Computed values

Within r2SCAN, an O vacancy with 2 N in place of 2 O beside it near the interface of amorphous SiO2 on β-Ga2O3(-201) (1.0 Å into the β-Ga2O3 from interface 1) (remark: one site in one model; shallow levels aren't counted; probably a metastable form; a more oxidized form may be more stable) is found to have a thermodynamically stable charge state with Fermi level at the valence band edge of β-Ga₂O₃ of 4 e.